First-principles data

Mg3Sb2 (P-3m1) by DFT (LDA) (remark: doubtful: the gap is so narrow that the bands may be crossed or inverted) → calculated band gap E_g 0.08 eV; vs experiment: band gap 0.82 eV (α, 298 K)
CdZnSeTe (R3m), -2.4% biaxial strain in the (10-10) plane by DFT (PBE) → lowest zone-center optical phonon frequency (negative if imaginary) 35.55 1/cm
Cd3ZnSe4 (P3m1) by DFT (PBEsol) → calculated band gap E_g 0.55 eV
Na3As-type Rb3As (P63/mmc, hexagonal), +2% biaxial strain in the (0001) plane by DFT (PBE) (remark: doubtful) → DOS near E_F (about ±0.2 eV) 0.100 states/eV per atom
Ca3Ti2SnO9 (Amm2, orthorhombic) by MACE-MPA-0 (machine-learned potential) → shear modulus (VRH average) 32.58 GPa, VRH Young's modulus 87.79 GPa, Poisson's ratio from the Hill-averaged bulk and shear moduli 0.347, longitudinal sound velocity v_l (polycrystalline) 6.354 km/s, transverse acoustic velocity v_T in polycrystalline form 3.073 km/s, Debye temperature from elastic constants 413.6 K
ZrCoAs (P4/nmm, tetragonal) by DFT (PBE) → DOS near E_F (about ±0.4 eV) 0.804 states/eV per atom, energy relative to the F-43m ordering 616.9 meV per atom
rocksalt HfC (Fm-3m, cubic), -2% uniaxial strain along [001] by DFT (PBE) → crystal density 12.69 g/cm3, avg. NN distance r_NN 2.282 Å, minimum distance from C to its nearest neighbors 2.282 Å, distance from carbon to the furthest atom in its first coordination sphere 2.337 Å, mean transverse strain ε_trans 0.357 %; vs experiment: unstrained HfC (cubic, Fm-3m): density 12.7 g/cm³
SrEu2As4 (Fdd2) by PBE+U → volume 28.5 Å3/atom
cubic Li3Bi, -1.2% biaxial strain in the (001) plane by DFT (PBE) → volume 19.3 Å3/atom
Co4HfZrSi4 (Cmmm, orthorhombic) by DFT (PBEsol) (remark: doubtful: it includes the strain energy of another functional's geometry) → E_f -0.85 eV/atom
Ce3TiO8 (C2/m, monoclinic) by DFT (PBEsol) → lowest zone-center optical phonon frequency (negative if imaginary) -283.6 1/cm
Ga7As6Sb (I-4m2, tetragonal), +0.8% biaxial strain in the (001) plane by PET-OMat-S (machine-learned potential) → volume 24.9 Å3/atom